DFT results

Crystal & Case & Method & Remark & Result \\
\hline
bare NiSi(010), in the setting Pnma, whose b is the shortest axis & intact adsorbed Zr(NEtMe)4, coverage 0.44 per nm² & r2SCAN on r2SCAN+rVV10 geometries & the thin slab distorts; the surface is metastable, as it has a lower form; partly dissociated, with a bond stretched by over 18% & work function of the adsorbate-covered surface 3.65 eV \\
InGaZnO$_{4}$:Ta (R3m, 11.1% substitution on the Zn site, [Ta] = 1.4×10²¹ cm⁻³) & crystalline, Ga and Zn in distinct layers, ordered neutral dopants, lattice constants fixed at pristine r2SCAN values, dopant site symmetry m, SOC neglected & HSE06 on r2SCAN geometries & not checked against measurements; another form is close in energy, and other methods may prefer it & change in VBM energy due to doping, with the host atom cores as reference -0.188 eV; unfolded spectral weight of the valence band maximum 55 %; VBM weight on Ta 0.2 %; conduction-band shift ΔE$_{c}$ relative to the undoped crystal, aligned at the host cores -0.319 eV; unfolded spectral weight of the conduction band minimum 99 %; projection of the CBM state onto Ta 0.9 % \\